Calculated properties

We ran SevenNet-0+D3(BJ) (machine-learned potential) on Li2 Nb1 O6 Ta1 (#146) and found that its mixing enthalpy with respect to R3c LiTaO3 and R3c LiNbO3 is 1.014 meV per atom.